Calculated properties

According to PET-OMAD-S (machine-learned potential), the (1 0 0) surface plane of ScRhSi3 (Cmmm, no. 65) (5.9 Å thick film) has an E_surf of 1.57 J/m2.
At the HISS level, the (1 0 0) surface plane of Zr8Au (I4/mmm, no. 139) (9.6 Å thick film) (remark: doubtful: it includes the strain energy of another functional's geometry) shows an E_surf of 1.90 J/m2.
At the HSE06 level, the (11-20) surface plane of Ga3BN3P (P3m1, no. 156) (7.9 Å thick film) shows an E_surf of 1.47 J/m2.
According to r2SCAN, the (0 0 1) surface plane of KAl2NbO6 (C2/c, no. 15) (11.3 Å thick film) (remark: doubtful: it includes the strain energy of another functional's geometry) has an E_surf of 1.17 J/m2.